Computed values

With r2SCAN, we obtain for the (101) VScP surface (P4/nmm) (top layer half a plane of Sc, then Sc) an electron work function of 3.18 eV.
Calculations on the (110) surface of Fe2AlO4 spinel (Fd-3m) (ending in FeO2 over FeAlO2) with r2SCAN yield an electron work function of 5.40 eV.
Calculations on the (001) surface of MnIr2 (Cm) (ending in Ir over Ir and Ir) with r2SCAN yield an electron work function of 5.57 eV.
Calculations on the (10$\bar{1}$0) CuScGe surface (P$\bar{6}$2m) (top layer half a plane of Cu, then CuScGe) with r2SCAN yield an electron work function of 4.01 eV.
Calculations on the (001) surface of Ti (Cmcm) (ending in Ti over Ti) with r2SCAN yield an electron work function of 4.03 eV. Experimentally, Ti (P63/mmc) has a work function of 4.45 eV (photoelectric).
Calculations on the (001) PtLaGe surface (I4$_1$md) (top layer half a plane of La, then Ge) with r2SCAN yield an electron work function of 2.53 eV.
Calculations on the (103) surface of ScMn2Ga5 (I4/mmm) (ending in half a plane of Ga over half a plane of Sc, half a plane of Ga and Mn) with r2SCAN yield an electron work function of 4.20 eV.
With r2SCAN, we obtain for the (001) SnCu$_3$ surface (I4/mmm) (top layer CuSn, then 2 Cu) an electron work function of 4.59 eV.
With r2SCAN, we obtain for the (001) alpha-Pd$_3$Nb surface (top layer 2 Pd, then NbPd) an electron work function of 4.34 eV.
With r2SCAN, we obtain for the (100) NiTaB surface (Cmcm) (top layer NiTaB, then NiTaB) an electron work function of 4.59 eV.
Calculations on the (10$\bar{1}$0) WMn$_2$Sr$_3$O$_9$ surface (P$\bar{3}$m1) (top layer half a plane of O, then SrMnO, 2 O and SrWO) with r2SCAN yield an electron work function of 3.97 eV.
With r2SCAN, we obtain for the (100) PdLi$_3$ surface (Fm$\bar{3}$m) (top layer half a plane of Li, then LiPd) an electron work function of 2.86 eV.
Calculations on the (010) Al$_4$Ba$_7$Ge$_9$ surface (Fmm2) (top layer Al, then BaGe$_3$) with r2SCAN yield an electron work function of 3.59 eV.
Calculations on the (110) InNi$_4$Y surface (F$\bar{4}$3m) (top layer half a plane of Ni, then YNi$_2$In) with r2SCAN yield an electron work function of 4.02 eV.
With r2SCAN, we obtain for the (100) Al$_{16}$Ir$_7$Sc$_6$ surface (Fm$\bar{3}$m) (top layer half a plane of Al, then Sc$_4$Ir$_3$) an electron work function of 4.04 eV.
Calculations on the (100) ZnSc$_3$O surface (Pm$\bar{3}$m) (top layer ScZn, then Sc$_2$O) with r2SCAN yield an electron work function of 3.07 eV.
With r2SCAN, we obtain for the (101) surface of Zr2Ag (I4/mmm) (ending in Zr over Zr) an electron work function of 3.52 eV.
With r2SCAN, we obtain for the (0001) ZnZr$_5$Sb$_3$ surface (P6$_3$/mcm) (top layer ZrZn (out of Zr$_2$Zn), then Zr$_3$Sb$_3$) an electron work function of 3.33 eV.
With r2SCAN, we obtain for the (001) Sc$_3$C$_4$ surface (P4/mnc) (top layer 4 Sc, then C) an electron work function of 2.64 eV.
With r2SCAN, we obtain for the (110) NiBaS$_2$ surface (P4/nmm) (top layer half a plane of S, then BaNiS) an electron work function of 4.65 eV.
With r2SCAN, we obtain for the (100) Cu3Au-type SnNi$_3$ surface (top layer 2 Ni, then NiSn) an electron work function of 4.76 eV.
With r2SCAN, we obtain for the (10$\bar{1}$) MgCuBiS$_3$ surface (P2$_1$/m) (top layer Bi, then S) an electron work function of 3.39 eV.
Calculations on the (10-10) surface of Y5Sb3 (P63/mcm) (ending in Sb over Y) with r2SCAN+rVV10 yield an electron work function of 3.87 eV.
With r2SCAN, we obtain for the (10$\bar{1}$0) Cd$_2$Tm surface (P6/mmm) (top layer Cd, then Tm) an electron work function of 4.44 eV.
With r2SCAN, we obtain for the (110) W$_2$B surface (I4/mcm) (top layer half a plane of W, then 2 W) an electron work function of 4.54 eV.
With r2SCAN, we obtain for the (0001) Ga$_2$Co$_5$Sm$_2$ surface (R$\bar{3}$m) (top layer Sm, then 3 Co) an electron work function of 2.19 eV.
Calculations on the (100) Re$_2$ScO$_6$ surface (P2$_1$/c) (top layer half a plane of O, then Sc) with r2SCAN yield an electron work function of 3.64 eV.
Calculations on the (110) Ni$_3$La$_4$O$_{10}$ surface (Cmce) (top layer half a plane of O, then La, O, O, O, La, Ni, 2 O, LaO, Ni, LaO and 2 O) with r2SCAN yield an electron work function of 4.18 eV.
With r2SCAN, we obtain for the (10-12) surface of SrCaAu4 (P6/mmm) (ending in Au over Au and SrCa) an electron work function of 3.35 eV.
With r2SCAN, we obtain for the (0001) surface of PdPt3Cu2 (P-3m1) (ending in Pt over Cu, Pt and Cu) an electron work function of 5.69 eV.
With r2SCAN+rVV10, we obtain for the (001) Bi$_2$MnCa surface (P4/nmm) (top layer half a plane of Bi, then Ca) an electron work function of 4.50 eV.
Calculations on the (01$\bar{1}$2) Zn$_{17}$Ho$_2$ surface (R$\bar{3}$m) (top layer half a plane of Zn, then Ho) with r2SCAN yield an electron work function of 4.14 eV.